At the r²SCAN level, the zirconium hafnium oxide ZrHf3O8 (Cmmm) shows a heat of formation of -3.7 eV per atom.